We ran DFT-r2SCAN on Fe substituting for Zn (site 2 of 6) in MgZn6Se5Te2 (R3m) (1 in 18) and found that its a-axis lattice constant is 4.116 Å, its lattice parameter c is 71.23 Å, its average bond length at the dopant site (4 nearest neighbors) is 2.591 Å and its lattice volume change on a per-atom basis is -0.023 %.
We ran DFT-HSE06 on neutral Al on the Cu site (Al<sub>Cu</sub>) in TaCu<sub>2</sub>Al (P4/mmm, tetragonal) (pure-element reservoirs, 32-atom supercell) (remark: doubtful: it includes the strain energy of another functional's geometry) and found that its defect formation energy is -0.1 eV.
When M-type GdTaO4 (C2/c) is calculated with DFT-HSE06, the largest local spin magnetic moment μ<sub>spin</sub> is 6.937 μ_B.
When the (010) surface of TaO2 (P21/c) (7.2 Å film) is calculated with DFT-PBEsol, the surface energy σ is 1.2 J m⁻².